Simulation summary

## ZnAsS3 in C2/m, +1.5% biaxial strain in (001), no Poisson relaxation
PET-MAD-S 1.6+D3(BJ) (machine-learned potential) results
remark: without LO-TO splitting
maximum zone-center phonon frequency (no LO-TO splitting): 414 cm-1